DFT results

Formula; Symmetry; Theory; Result; experiment
RbTl₄Br₅; P4/mmm; r2SCAN+rVV10; "density 6.91 g/cm^3; energy above the lowest-energy combination of other phases 3 meV atom⁻¹; cohesion energy 2.92 eV per atom"; -
BaPtSb; P6₃/mmc; r2SCAN+rVV10; "density 8.56 g/cm^3; energy above the lowest-energy combination of other phases 7 meV atom⁻¹; cohesion energy 4.78 eV per atom; electronic DOS g(E_F) 0.90 per eV per atom"; -
BeF6; I4/mmm; DFT (r2SCAN); "density 2.04 g/cm^3; energy above the lowest-energy combination of other phases 237 meV atom⁻¹; cohesion energy 2.59 eV per atom"; -
LiYCu₂P₂; P3̄m1; DFT (r2SCAN); "density 5.27 g/cm^3; energy above the lowest-energy combination of other phases -36 meV atom⁻¹; cohesion energy 4.28 eV per atom; electronic DOS g(E_F) 0.05 per eV per atom"; -
KMnTe2; I-4m2; r2SCAN+rVV10; "density 4.43 g/cm^3; energy above the lowest-energy combination of other phases 125 meV atom⁻¹; cohesion energy 3.07 eV per atom; electronic DOS g(E_F) 0.37 per eV per atom"; -
Zr₂WO₆F₂; Cmm2; r2SCAN+rVV10; "density 5.77 g/cm^3; energy above the lowest-energy combination of other phases 37 meV atom⁻¹; cohesion energy 6.86 eV per atom"; -
B2 CuZn; -; r2SCAN+rVV10; "density 8.72 g/cm^3; energy above the lowest-energy combination of other phases 1 meV atom⁻¹; cohesion energy 3.02 eV per atom; electronic DOS g(E_F) 0.23 per eV per atom"; density 8.32 g/cm³ (zhanghengite, calculated from X-ray cell)
BaNb3O6; P-62m; r2SCAN+rVV10; "density 5.72 g/cm^3; energy above the lowest-energy combination of other phases 39 meV atom⁻¹; cohesion energy 6.87 eV per atom; electronic DOS g(E_F) 0.19 per eV per atom"; -
CuAu₂Zn; Fm3̄m; DFT (r2SCAN); "density 14.46 g/cm^3; energy above the lowest-energy combination of other phases -6 meV atom⁻¹; cohesion energy 3.18 eV per atom; electronic DOS g(E_F) 0.27 per eV per atom"; -
Mg₂NiPtSn₂; P4̄m2; DFT (r2SCAN); "density 7.57 g/cm^3; energy above the lowest-energy combination of other phases 17 meV atom⁻¹; cohesion energy 3.87 eV per atom; electronic DOS g(E_F) 0.44 per eV per atom"; -
tetragonal KBH₄; -; DFT (r2SCAN); "density 1.25 g/cm^3; energy above the lowest-energy combination of other phases -126 meV atom⁻¹; cohesion energy 3.19 eV per atom"; KBH4 (cubic, Fm-3m): density 1178 kg/m³ (298 K)
Y₂Ru₂Ge; Immm; DFT (r2SCAN); "density 7.56 g/cm^3; energy above the lowest-energy combination of other phases 110 meV atom⁻¹; cohesion energy 5.46 eV per atom; electronic DOS g(E_F) 0.62 per eV per atom"; -
SbSBr; Pnma; r2SCAN+D4; "density 4.76 g/cm^3; energy above the lowest-energy combination of other phases -40 meV atom⁻¹"; density 4.94 g/cm³ (298 K, X-ray)
Ba₂LaN₂Cl; P3̄m1; r2SCAN+rVV10; "density 5.58 g/cm^3; energy above the lowest-energy combination of other phases 33 meV atom⁻¹; cohesion energy 4.87 eV per atom"; -
Na₈(HPO₄)(PO₄)₂; Pmn2₁; DFT (r2SCAN); "density 2.42 g/cm^3; energy above the lowest-energy combination of other phases 35 meV atom⁻¹; cohesion energy 4.57 eV per atom"; -
Sr₂MgCd₂; C2/m; DFT (r2SCAN); "density 4.20 g/cm^3; energy above the lowest-energy combination of other phases 177 meV atom⁻¹; cohesion energy 1.60 eV per atom; electronic DOS g(E_F) 0.65 per eV per atom"; -
NaLaOsH₆; P3m1; r2SCAN+rVV10; "density 6.37 g/cm^3; energy above the lowest-energy combination of other phases -32 meV atom⁻¹"; -
YGe2; I41/amd; DFT (r2SCAN); "density 5.99 g/cm^3; energy above the lowest-energy combination of other phases 121 meV atom⁻¹; cohesion energy 4.53 eV per atom; electronic DOS g(E_F) 0.34 per eV per atom"; -
Ti4Mo2TcAg; P4mm; DFT (PBE); "density 7.59 g/cm^3; energy above the lowest-energy combination of other phases 17 meV atom⁻¹; cohesion energy 5.57 eV per atom; electronic DOS g(E_F) 0.88 per eV per atom"; -
LuAlB4; Cmmm; DFT (r2SCAN); "density 6.94 g/cm^3; energy above the lowest-energy combination of other phases -39 meV atom⁻¹; cohesion energy 5.96 eV per atom; electronic DOS g(E_F) 0.10 per eV per atom"; -
RaAu; Pm-3m; DFT (r2SCAN); "density 10.18 g/cm^3; cohesion energy 3.10 eV per atom; electronic DOS g(E_F) 0.884 per eV per atom"; -
Ba₂CrO₄F₂; C2; r2SCAN+rVV10; "density 4.43 g/cm^3; energy above the lowest-energy combination of other phases 88 meV atom⁻¹; cohesion energy 5.45 eV per atom"; -
Ba₇Hf₆TiO₂₁; R3̄; DFT (r2SCAN); "density 8.01 g/cm^3; energy above the lowest-energy combination of other phases 4 meV atom⁻¹; cohesion energy 6.95 eV per atom"; -
BiCl3; R-3c; DFT (r2SCAN); "density 4.40 g/cm^3; energy above the lowest-energy combination of other phases 9 meV atom⁻¹; cohesion energy 2.68 eV per atom"; BiCl3 (Pna21): density 4.75 g/cm³ (printed as specific gravity), cohesive energy 951.2 kJ/mol (298 K, enthalpy of atomisation at 298.15 K)
SrAlSiH; P3̄m1; r2SCAN+D3; "density 3.13 g/cm^3; energy above the lowest-energy combination of other phases 14 meV atom⁻¹"; -
LaPd₃Ga₂; P6mm; DFT (r2SCAN); "density 9.00 g/cm^3; energy above the lowest-energy combination of other phases 4 meV atom⁻¹; cohesion energy 4.49 eV per atom; electronic DOS g(E_F) 0.46 per eV per atom"; -
GeOSe; Cmc2₁; r2SCAN+rVV10; "density 4.45 g/cm^3; energy above the lowest-energy combination of other phases 86 meV atom⁻¹; cohesion energy 4.22 eV per atom"; -
ilmenite-type MnGeO₃; -; r2SCAN+U; "density 5.57 g/cm^3; energy above the lowest-energy combination of other phases -13 meV atom⁻¹"; MnGeO3 (orthopyroxene (enstatite type), Pbca): density 4.777 g/cm³ (X-ray lattice constants)
SrIn₂O₄; Fd3̄m; DFT (r2SCAN); "density 5.96 g/cm^3; energy above the lowest-energy combination of other phases 60 meV atom⁻¹; cohesion energy 4.75 eV per atom"; -
Pt₃SbTe₂; P3̄m1; r2SCAN+rVV10; "density 11.76 g/cm^3; energy above the lowest-energy combination of other phases 53 meV atom⁻¹; cohesion energy 4.70 eV per atom; electronic DOS g(E_F) 0.46 per eV per atom"; -
Cs2LiInCl6; Fm-3m; r2SCAN+rVV10; "density 3.72 g/cm^3; energy above the lowest-energy combination of other phases -12 meV atom⁻¹; cohesion energy 3.40 eV per atom"; -
monoclinic Ga2S3; Cc; r2SCAN+rVV10; "density 3.65 g/cm^3; energy above the lowest-energy combination of other phases -36 meV atom⁻¹; cohesion energy 3.87 eV per atom"; density 3.65 g/cm³ (298 K), cohesive energy 3.92 eV per atom (heats of formation)